Simulation summary

compound, space group, theory, remark, Pugh's ductility index (B/G), speed of sound (longitudinal) [km/s], shear wave velocity [km/s], average sound velocity [km/s], Θ_D [K], glass limit of κ_lat [W/(m·K)]
Co3 Si2, P-3m1, r²SCAN, "metallic, and in good metals electrons carry most of the heat", 1.84, 7.46, 4.19, 4.66, 619, 1.8
quartz-type BAsO4, -, r²SCAN, -, 1.33, 6.61, 4.05, 4.47, 611, 1.7
Mo5 Ta2, R-3m, r²SCAN, "metallic, and in good metals electrons carry most of the heat", 2.28, 5.73, 3.02, 3.37, 397, 1.0
C16H14CoN4O2S2, P-1, r²SCAN+rVV10, -, 2.49, 3.61, 1.85, 2.07, 280, 0.84
C5H12AlN, P2_1/c, r²SCAN+rVV10, -, 1.73, 3.84, 2.19, 2.44, 355, 1.1
Cr1 H2 O10 P3, P2_1/c, r²SCAN+U, -, 1.21, 5.32, 3.34, 3.67, 485, 1.3
La1 Mo1 N2, P4/mmm, r²SCAN, "metallic, and in good metals electrons carry most of the heat", 1.61, 6.79, 3.96, 4.40, 538, 1.4
In2 Mg2 Ni3, R3m, r²SCAN, "metallic, and in good metals electrons carry most of the heat", 1.90, 4.98, 2.77, 3.09, 365, 0.92